Computed values

We ran r2SCAN+rVV10 on Al1 Mg1 Sb1 Te1 (Pc) and found that its density is 4.00 g/cm³, its energy above competing phases is 50 meV/atom and its cohesive energy is 3.30 eV/atom.
We ran r2SCAN+rVV10 on CuAu2TaTe4 (Pma2) and found that its density is 8.40 g/cm³, its energy above competing phases is 3 meV/atom and its cohesive energy is 4.00 eV/atom.
When Sr8O7(O2) (P4/mmm) is calculated with r2SCAN meta-GGA, the density is 4.92 g/cm³, the energy above competing phases is 23 meV/atom and the cohesive energy is 5.15 eV/atom.
We ran r2SCAN meta-GGA on LiGd2SiB3O10 (P21) and found that its density is 5.51 g/cm³, its energy above competing phases is 2 meV/atom and its cohesive energy is 6.66 eV/atom.
We ran r2SCAN+D4 on S1 Si1 Te1 (P21/c) and found that its density is 3.46 g/cm³ and its energy above competing phases is 29 meV/atom.
We ran r2SCAN+rVV10 on In4 O4 Ti1 (I-4) and found that its density is 5.65 g/cm³, its energy above competing phases is 234 meV/atom, its cohesive energy is 4.59 eV/atom and its states at Fermi level is 0.03 per eV per atom.
We ran vdW-DF3-opt2 on Nb2SiS4F3 (Cm) and found that its density is 3.30 g/cm³ and its states at Fermi level is 0.225 per eV per atom.
When In1 S3 Sb2 Se3 (P-3m1) is calculated with r2SCAN+rVV10, the density is 4.95 g/cm³, the energy above competing phases is 114 meV/atom, the cohesive energy is 3.12 eV/atom and the states at Fermi level is 0.08 per eV per atom.